r²SCAN+rVV10 gives CHF3 adsorbed on the fluorinated α-Al2O3(0001) surface with a bridging F density of 15.3 nm⁻² (undissociated, 0.73 molecules/nm²) a deformation energy of the surface of 0.00 eV, a deformation energy of the adsorbate of 0.00 eV, an interaction energy of the deformed adsorbate and surface of -0.21 eV, a nonlocal dispersion term of the adsorption energy of -0.14 eV, a zero-point energy change on adsorption of 0.02 eV and a highest harmonic wavenumber of the adsorbate of 3138 cm-1. r²SCAN+rVV10 predicts that Sn(NMe2)4 adsorbed on α-cristobalite SiO2(101) with 4.9 single silanols per nm² (undissociated, 0.61 molecules/nm²) has a deformation energy of the surface of 0.52 eV, a deformation energy of the adsorbate of 0.32 eV, an interaction energy of the deformed adsorbate and surface of -2.19 eV and a nonlocal dispersion term of the adsorption energy of -0.57 eV. r²SCAN+rVV10 predicts that Si(OEt)4 adsorbed on bare rutile TiO2(110) (undissociated, 0.87 molecules/nm²) (remark: at best metastable, as a reacted form is lower in r2SCAN+rVV10) has a deformation energy of the surface of 0.46 eV, a deformation energy of the adsorbate of 0.43 eV, an interaction energy of the deformed adsorbate and surface of -3.02 eV and a nonlocal dispersion term of the adsorption energy of -0.88 eV. r²SCAN+rVV10 gives BCl3 adsorbed at the a-HfO2 surface with an F density of 6.7 per nm² (undissociated, 0.84 molecules/nm²) (remark: one small patch, and a learned potential made the glass; the surface is metastable, as it has a lower form) a deformation energy of the surface of 0.98 eV, a deformation energy of the adsorbate of 1.93 eV, an interaction energy of the deformed adsorbate and surface of -4.43 eV, a nonlocal dispersion term of the adsorption energy of -0.47 eV, a zero-point energy change on adsorption of 0.03 eV and a highest harmonic wavenumber of the adsorbate of 944 cm-1. r²SCAN+rVV10 predicts that trifluoroacetylacetone (enol) adsorbed on Si(100)-(2×1), with one H on each dimer atom (undissociated, 0.85 molecules/nm²) (remark: at best metastable, as a reacted form is lower in r2SCAN+rVV10) has a deformation energy of the surface of 0.01 eV, a deformation energy of the adsorbate of 0.01 eV, an interaction energy of the deformed adsorbate and surface of -0.38 eV and a nonlocal dispersion term of the adsorption energy of -0.30 eV. r²SCAN+rVV10 gives HfI4 on β-Si3N4(0001) with surface coverages of 6.0 NH2/nm² and 6.0 NH/nm² (undissociated, 0.67 molecules/nm²) a deformation energy of the surface of 0.75 eV, a deformation energy of the adsorbate of 2.00 eV, an interaction energy of the deformed adsorbate and surface of -3.94 eV, a nonlocal dispersion term of the adsorption energy of -0.60 eV, a zero-point energy change on adsorption of 0.01 eV and a highest harmonic wavenumber of the adsorbate of 192 cm-1. r²SCAN+rVV10 gives Al(iBu)3 adsorbed on bare Cu(111) (undissociated, 0.67 molecules/nm²) a deformation energy of the surface of 0.03 eV, a deformation energy of the adsorbate of 0.91 eV, an interaction energy of the deformed adsorbate and surface of -2.76 eV and a nonlocal dispersion term of the adsorption energy of -1.11 eV.